Simulation summary

perovskite SrTiO3 with 3 Nd for Sr and 3 Al for Ti in 8 formula units, one quasi-random cell, stress-free, space group P1, pseudocubic axes a ≤ b ≤ c by PBEsol on r2SCAN+rVV10 geometries (remark: not checked against measurements) → average Born effective charge of O along the a axis -2.81 e, mean Born effective charge Z*_bb of O -2.86 e, average dynamical effective charge of oxygen in the c direction -2.81 e